Computed values

rhombohedral TaWCN in R3m; PBEsol; enthalpy of formation -0.44 eV per atom
monoclinic Cd<sub>6</sub>SSe<sub>2</sub>Te<sub>3</sub> in Cm, (001)-plane biaxial strain: -2.25%, cell clamped out of plane; PBE; mean distance to the closest neighbouring atom 2.661 Å; distance from sulfur to the closest atom in its first coordination shell 2.556 Å; maximum distance from S to its first-shell neighbors 2.603 Å